When monoclinic Na2ZnNiO4 (space group No. 15) is calculated with r2SCAN, the calculated band gap is 1.10 eV. When hexagonal KInMo3O8 (space group No. 186) is calculated with r2SCAN, the average volume per atom is 16.1 Å³ per atom. We ran r2SCAN on monoclinic CuNi14CoTh16N32 (space group No. 8) and found that its density is 10.33 g/cc, its signed distance to the hull of all other phases (positive above) is 39 meV atom⁻¹, its cohesive energy of the solid is 6.09 eV atom⁻¹ and its DOS at EF is 0.15 per eV per atom. We ran r2SCAN on LiMg6V6O13 (space group R-3) and found that its average volume per atom is 9.4 Å³ per atom.